Calculated properties

DFT-PBEsol gives Sc3AlN4 (space group I4/mmm) (+1% biaxial strain in the (001) plane) a strain along the (001) plane normal of -0.570 %. DFT-PBE gives tetragonal BaCrO2 (space group P4/mmm, no. 123) (-1% biaxial strain in the (001) plane) a strain along the (001) plane normal of 0.782 %. DFT-PBE gives HfO2 (space group P42/nmc) (+0.75% biaxial strain in the (001) plane) a strain along the (001) plane normal of -0.279 %. DFT (LDA) gives tetragonal Ba2CuHgO4 (space group P4/mmm, no. 123) (-3% biaxial strain in the (001) plane) a strain along the (001) plane normal of 2.214 %.